Simulation summary

Crystal; System; Functional; Remark; Lowest unoccupied level of the slab (after the step, with any gaseous product gone, relative to vacuum) [eV]
Cl-Si(100) surface (2×1, 1 Cl on each dimer atom); etch step (*Si)2(*SiCl)Si• + NF3(g) → (*Si)2(*SiCl)SiF + NF2(g) (the dangling bond taking F from NF3), supercell cross-section 1.18 nm²; HSE06-D3(BJ)//r²SCAN+rVV10; its k-points omit Γ, so the gap may be too wide; -4.66
(101)-oriented α-cristobalite SiO2 with 4.9 single surface silanol groups per square nanometer; etch step (*O)3SiF + H2O(g) + H2O(g) → (*O)2SiF(OH) + *OH + H2O(g) (H2O breaking the Si-O back bond, with a second H2O as the proton's relay), supercell cross-section 1.63 nm²; HSE06-D3(BJ)//r²SCAN+rVV10; -; -1.36